Computed values

r2SCAN meta-GGA run on In3GaAlN5 [R3m], +3% biaxial (10-10) strain at constant perpendicular cell length (remark: without LO-TO splitting) finished: top optical phonon = 719 cm-1
DFT (PBEsol) run on AlB2N3 [Imm2] finished: transverse speed of sound in a polycrystal = 7.912 km/s, elastic Debye temperature = 1345 K
MACE-MPA-0 (machine-learned potential) run on LiIrTe2 [R-3m] finished: elastic constant C44 = 6.80 GPa, Poisson's ratio (Hill average) = 0.345, longitudinal speed of sound in a polycrystal = 2.857 km/s, transverse speed of sound in a polycrystal = 1.389 km/s, elastic Debye temperature = 161.7 K
r2SCAN+SOC run on AuPd [P3m1] finished: volume = 16 Å³/atom
SCAN+rVV10 run on Ba3In2O6 [I4/mmm] (remark: doubtful: it includes the strain energy of another functional's geometry) finished: energy of formation = -2.5 eV/atom
DFT (PBEsol) run on AuSnSb2 [Cmmm], 1 GPa finished: density of states within about 0.2 eV of the Fermi level = 0.449 states/eV per atom, mean Fermi velocity = 9.464 10⁵ m/s
DFT (PBEsol) run on MgCu2SiTe4 [I-42m] finished: hole mass (harmonic mean over directions) = 0.199 m_e, shear modulus (Hill average) = 20.96 GPa, Young's modulus (Hill average) = 55.68 GPa, elastic constant C11 = 72.95 GPa, elastic constant C12 = 46.87 GPa
DFT (PBEsol) run on La4Si3GeO14 [Pm] finished: energy of formation = -3.1 eV/atom
PET-OMat-S (machine-learned potential) run on Ta10ZrV [C2/m] finished: transverse speed of sound in a polycrystal = 1.392 km/s, elastic Debye temperature = 178.8 K
PET-OMat-S (machine-learned potential) run on Ca2CuNiGe2 [P-4m2] finished: bulk modulus = 58 GPa
r2SCAN meta-GGA run on ruthenium dioxide (RuO2) [P42/mnm], +3.6% shear deformation between [110] and [001] finished: Drude plasma energy (mean over directions) = 3.447 eV, resistivity times mean free path, ρλ (mean over directions) = 13.64 10⁻¹⁶ Ω m², energy relative to the unstrained cell = 5.142 meV/atom, shear stress = 4.405 GPa; vs experiment: unstrained RuO2 (P42/mnm): plasma energy 5.22 eV (Drude term of Drude-Lorentz fit, bulk)
SOGGA run on AgHg2InS4 [I-42m] finished: shear modulus (Hill average) = 15.40 GPa, Young's modulus (Hill average) = 42.74 GPa, elastic constant C11 = 74.98 GPa, elastic constant C12 = 58.29 GPa, elastic constant C13 = 57.86 GPa, elastic constant C33 = 74.28 GPa
r2SCAN+D3(BJ)-ATM run on MgCd4Se5 [R3m], -1.2% biaxial strain in the (0001) plane finished: volume = 28 Å³/atom
r2SCAN meta-GGA run on Ru3WO8 [Immm] (remark: doubtful: the cell and its end members may not have kept one structure) finished: energy of mixing from RuO2 and WO2 in the P42/mnm structure = -79.92 meV/atom
DFT (PBEsol) run on YNb3Al8 [R3m] finished: energy of formation = -0.3 eV/atom
PET-OMAD-S (machine-learned potential) run on Mg2HgZnTe4 [Pmm2], fixed Cd2HgZnTe4 cell finished: lowest optical phonon at the zone centre (negative if imaginary) = 22.73 cm⁻¹